Simulation summary

amorphous Ga2O3, O atom (neighbours Ga at 1.78 Å (which has 4 O), Ga at 1.78 Å (4 O); 3.63 Å from the defect) at an O vacancy (charge 0; the missing O was bonded to 3 Ga; nearest metals Ga at 1.3 Å, Ga at 1.7 Å, Ga at 2.4 Å, Ga at 3.3 Å and Ga at 3.7 Å) / r2SCAN (remark: not checked against measurements; a learned potential made the glass; with the core hole its sign may differ) / O 1s XPS binding energy shift (initial-state approximation) referenced to the mean of all O sites in the defect-free film: -0.95 eV / ΔE_B(O 1s, initial state) with respect to the same site in the defect-free cell: -1.20 eV
amorphous InGaZnO4, O atom (bonded to 1 In, 1 Ga and 1 Zn; 3.44 Å from the defect) at an O vacancy holding one H (charge +1; as H on metal; the missing O was bonded to 3 In; nearest metals In at 2.0 Å, In at 2.1 Å, In at 2.3 Å, Zn at 3.1 Å and In at 3.1 Å) / LAK on r2SCAN geometries (remark: such values missed their lab check; a learned potential made the glass) / C_Q (e²qQ/h) of ¹⁷O: 4.80 MHz